Computed values

r²SCAN gives a (001)-oriented orthorhombic PtLaSi$_2$ surface (Cmcm, orthorhombic) a surface energy of 1.23 J/m^2.
r²SCAN gives the (011) surface of Zr5Mo (C2/m) a surface energy of 1.78 J/m^2.
r²SCAN predicts that a (110)-oriented cubic AlPtLi$_2$ surface (F$\bar{4}$3m, cubic) has a surface energy of 1.11 J/m^2.
r²SCAN gives the (0001) surface of Sc8Hf3TaN12 (P63/mmc) a surface energy of 2.90 J/m^2.